First-principles data

Formula; Symmetry; Case; Functional; Remark; Slope of the formation energy with tensile biaxial strain in the (001) plane (charge +1, Fermi level at the valence band top, minimum over orientations) [meV/%]; Slope of the formation energy with tensile biaxial strain in the (001) plane (charge +1, Fermi level at the valence band top, maximum over orientations) [meV/%]; Slope of the formation energy with tensile strain under uniaxial stress along [110] (charge +1, Fermi level at the valence band top, minimum over orientations) [meV/%]; Slope of the formation energy with tensile strain under uniaxial stress along [110] (charge +1, Fermi level at the valence band top, maximum over orientations) [meV/%]
cubic yttrium oxide; #206; complex formed by N on the O site and Si on the Y site (NO–SiY), ground-state structure at each charge state q; DD-r²SCAN; "the supercell may bias an open shell's anisotropy; not checked against measurements"; 77; 141; 9; 73